Calculated properties

PBE+D3(BJ) gives a (10-10) thin film of AlAs (about 14 Å thick, with N for the outermost As) an electron affinity χ of 3.91 eV.
MACE-MPA-0 (machine-learned potential) predicts that the (11-20) surface of SnC (P3m1) (5.4 Å film) has a specific surface energy of 0.74 J m-2.